Simulation summary

With MS1, we obtain for cubic RuNiAl$_{2}$ (No. 225) a calculated band gap of 0.00 eV.

With OFR2, we obtain for tetragonal HfTaNb$_{2}$N$_{4}$ (No. 99) a formation energy of -1.38 eV/atom.

Calculations on hexagonal Hf$_{2}$GaC (No. 194) with optB88-vdW yield a calculated band gap of 0.00 eV.

Calculations on tetragonal AuAgIn$_{4}$ (No. 123) with GGA-PBEsol yield a density of states within about 0.2 eV of the Fermi level of 0.353 states/eV per atom.